Computed values

A-type Y2O3 [P-3m1] (+0.8% biaxial strain in the (0001) plane) was studied in DFT-r2SCAN, where its energy relative to the unstrained structure equals 1.584 meV atom⁻¹ and its average in-plane stress (tensile positive) equals 2.319 GPa.
Within evGW0@r²SCAN, orthorhombic ordered Na2AuP0.5As0.5 [Amm2] is found to have a computed smallest direct gap of 0.677 eV.
trigonal ZrSi2Ge3 [P3m1] was studied in DFT-r2SCAN (remark: without LO-TO splitting), where its highest optical phonon frequency at Γ equals 386 1/cm.
Within DFT-HSE06, tetragonal TiS2 [I4_1/amd] (remark: doubtful) is found to have a computed smallest direct gap of 0.531 eV.
TiAl2 [P6/mmm] was studied in DFT-PBEsol (remark: without LO-TO splitting), where its highest optical phonon frequency at Γ equals 411 1/cm.
monoclinic Ta2W2Nb [C2/m] was studied in HSE03+SOC, where its computed band-gap energy equals 0.0 eV.
Within CHGNet 0.3.0 (machine-learned potential), monoclinic TaAu5 [C2/m] (-1.5% biaxial strain parallel to (001)) (remark: doubtful: it relaxed to a cell whose proportions differ from the given one's by over 8%; without LO-TO splitting) is found to have a highest optical phonon frequency at Γ of 128 1/cm.
tetragonal SrSn2S3 [I4/mmm] was studied in PET-OMAD-S (machine-learned potential) (remark: without LO-TO splitting), where its highest optical phonon frequency at Γ equals 222 1/cm.
Within DFT-PBEsol, orthorhombic SrCu2O3 [Cmmm] (remark: without LO-TO splitting) is found to have a highest optical phonon frequency at Γ of 609 1/cm.
orthorhombic BeMg2O3 [Imm2] was studied in DFT-HSE06, where its computed smallest direct gap equals 5.842 eV.
monoclinic ordered Cs0.5Rb0.5HSe [Pm] was studied in EV93, where its harmonic mean of the directional hole effective masses equals 1.149 mₑ.
Within r²SCAN+SOC, orthorhombic Nb2TaC3 [Immm] is found to have an average DOS within approximately ±0.2 eV of the Fermi level of 0.323 states/eV per atom.